Crystal & Space group & System & Theory & Remark & Shortest Ru–As separation, defect charge -1 [Å] & off-centre displacement of the Ru atom at charge -1 [Å] \\
\hline
luzonite Ga3AlAs4 & P-43m & Ru on Al's site, an ordered alloy & r²SCAN & this charge state isn't settled & 2.40 & 0.00 \\